Computed values

We ran PET-MAD-S 1.6+D3(BJ) (machine-learned potential) on YAuSnS3 (Cmcm) ((001) plane strained biaxially by +1.5%, remaining dimensions unchanged) and found that its energy relative to the unstrained structure is 3.416 meV atom⁻¹ and its direction-averaged in-plane stress σ_ip (positive for tension) is 1.461 GPa.

When Pb4SrTe5 (R-3m) is calculated with r2SCAN meta-GGA, the hole effective mass (harmonic mean over directions) is 0.194 m₀.

We ran MACE-MPA-0 (machine-learned potential) on Mn2Co2Al7 (C2/m) and found that its lowest zone-center optical phonon frequency (negative if imaginary) is 121.8 cm⁻¹.

We ran GGA-PBEsol on MgHg4S5 (P3m1) (uniaxial strain ∥ [1-100]: -3%) and found that its computed electronic band gap is 0.00 eV.

We ran DD-r²SCANH on NaGeBiTe3 (P3m1) (uniaxial strain ∥ [0001]: -1%) and found that its computed smallest direct gap is 1.474 eV.

When Ba4Pd4Li3CdZn4 (R3m) is calculated with PET-OMat-S (machine-learned potential) (remark: without LO-TO splitting), the highest-frequency Γ mode without LO–TO splitting is 315 cm⁻¹.

We ran HSEsol+SOC on CaCu2Sn2 (I4/mmm) and found that its DOS near E_F (about ±0.2 eV) is 0.281 states/eV per atom.

We ran PET-OMat-S (machine-learned potential) on PtNi2Ge4 (R-3m) and found that its formation enthalpy is -0.30 eV atom⁻¹.